crystal & space group & system & method & average distance between the defect C atom and 2 neighboring Al atoms [Å] \\
\hline
wurtzite AlN & P63mc & C on N's site next to a vacancy of N, charge +3, Cs symmetry & RPBE at r²SCAN's lattice & 1.908 \\